(110)-oriented MgF2 surface, reaction Mg(Me2amd)* + F* + H(Me2amd)(g) → Mg(Me2amd)2* + HF(g) (Me2amd = N,N'-dimethylacetamidinate) at a top Mg atom (originally bonded to 5 F), 1.58 nm² cell / r2SCAN+rVV10 (remark: not checked against measurements; a state may be metastable; crowded by its periodic images) / ΔE_rxn for the ligand-uptake step: 1.82 eV
the reaction CH3CH(CH3)OH* → CH3CH(CH2)OH* + H* on Ru(0001) precovered with 1.9 chd per nm², 1.59 nm² cell, chd: 1,3-cyclohexadiene / optB88-vdW//rev-vdW-DF2 (remark: the same calculation in rev-vdW-DF2 missed its lab check on clean surfaces' barriers) / energy barrier for the surface reaction from the adsorbed initial state: 0.89 eV
α-cristobalite SiO2(101) with a single-silanol density of 4.9 nm⁻², band of the Mo-O stretch of O bonded to Mo (mixed with the Si-O stretch of O bonded to Mo and Si; the lower in wavenumber of 2 such; one mode per cell) at the reacting site after the step O-MoOCl3* + H → O-MoOCl2* + HCl (earlier: MoOCl4 binds at O-H and loses Cl as HCl), 1.6 nm² cell / rev-vdW-DF2 (remark: not checked against measurements; the product may have lower forms) / out-of-plane IR intensity per cell: 380 km/mol
HfZrO4 (space group Pc), Sr_Hf-Si_Hf associate, polar orthorhombic phase, Hf and Zr in alternate (001) planes, charge -1, spin 1/2, about C1 symmetry, nucleus: Hf with 7 O at 2.07 to 2.21 Å, 2.14 Å from the atom with the most spin / r2SCAN on HSE06 geometries (remark: this charge is never the stable one) / site spin magnetisation (Voronoi-cell integration): -0.008 electrons
ScAl (space group Pm-3m), Ta_Al / r²SCAN (remark: not checked against measurements) / solution energy of Ta relative to bulk Ta and bulk Al: 0.61 eV
HfO2 (space group Pca21), Sc_Hf-Al_Hf associate, charge -1, spin 1/2, about C1 symmetry, nucleus: Sc with 7 O at 2.04 to 2.57 Å, part of the defect, 2.57 Å from the atom with the most spin / DD-PBE0 on HSE06 geometries (remark: this charge is never the stable one; the electron may be partly the host's own) / site spin magnetisation (Voronoi-cell integration): -0.002 electrons
Zr(NEtMe)4 adsorbed on Si0.5Ge0.5(100), with OH on each dimer's Si and H on its Ge, on alternate sides of the row, coverage 0.41 per nm², intact / r2SCAN+rVV10 (remark: one random arrangement of the alloy; at best metastable, as a reacted form is lower in r2SCAN+rVV10) / net charge of the adsorbed species by Bader partitioning: 0.13 e / adsorption-induced vacuum level shift: -0.41 eV
a-In-Ga-O (cation ratio In:Ga = 2:1), O atom (neighbours In at 2.09 Å (which has 4 O), In at 2.11 Å (6 O), In at 2.29 Å (5 O), In at 2.49 Å (7 O); 2.86 Å from the defect) at an O vacancy holding two H (charge 0; as two H on metals; the missing O was bonded to 2 In and 2 Ga; nearest metals In at 1.9 Å, Ga at 2.1 Å, In at 2.1 Å, Ga at 2.9 Å and Ga at 3.4 Å) / r²SCAN (remark: such values missed their lab check; a learned potential made the glass; includes a lasting rearrangement of the glass) / C_Q (e²qQ/h) of ¹⁷O: 2.07 MHz / electric-field-gradient (EFG) asymmetry η: 0.11
rhombohedral LaAlO3 (space group R-3c), Mn on Al's site, net spin 3 μB at charge +1 and 4 μB at charge 0 / DD-r2SCAN (remark: such values missed their lab check) / Eem^vert (e⁻ capture, initial q = +1): 1.88 eV / vertical optical transition energy for electron ionization at q = 0: 4.73 eV / vertical optical emission energy, defect to valence band, charge 0 before capture: 1.51 eV / vertical valence-band-to-defect transition energy, initial charge +1: 4.36 eV
rutile TiO2 (space group P42/mnm), Mn on Ti's site, net spin 4 μB at charge +1 and 3 μB at charge 0 / HISS (remark: the same atoms are lower as another defect; depends on the cell's size; from an extrapolated curve; such values missed their lab check) / energy released on relaxing charge state +1 from the equilibrium geometry of charge state 0 to its own: 1.38 eV / Huang–Rhys S of the final charge state +1 after a vertical transition at the geometry of charge state 0: 34
SiH2I2* → SiHI2* + H* on Co/Si-terminated CoSi(100) with 3.2 Me-amd per nm², 1.56 nm² cell, Me-amd: N,N'-dimethylacetamidinate / RPBE//rev-vdW-DF2 (remark: the layer rearranges into a lower form than its reference; the layer has a lower arrangement that the search missed; the barrier may be too low, as DFT didn't follow the whole path) / reverse Ea relative to isolated adsorbed products: 1.65 eV
interstitial C near the interface of SiO2 on 4H-SiC(11-20), 0.7 Å into the amorphous SiO2 from interface 2, bonded to 1 C + 1 O at charge +2, bonded to 1 O + 2 Si at charge -2, Fermi level at the VBM of 4H-SiC, against graphite / HSE06 (remark: one site in one model; not checked against measurements) / formation energy for a defect charge of +2: -0.58 eV